First-principles data

1. Ti3SiC2 in P63/mmc, Co migration by the vacancy mechanism, on Si's site, paired with a vacancy of Si: optB86b-vdW on r2SCAN geometries magnetic moment of Co (at the transition state) 0.0 μB
2. Ti2N in P42/mnm, Co on N's site: DFT (r2SCAN) magnetic moment of Co 0.0 μB, relaxation volume 13.1 Å³, shortest Co-Ti distance 2.19 Å
3. Ru in P6₃/mmc, vacancy-mediated Co diffusion, replacing ruthenium, with a ruthenium-site vacancy as its partner: optB86b-vdW on r2SCAN geometries magnetic moment of Co (in the lowest state) 0.1 μB
4. Ta2C in P-3m1, Co on Ta's site: optB86b-vdW on r2SCAN geometries magnetic moment of Co 0.0 μB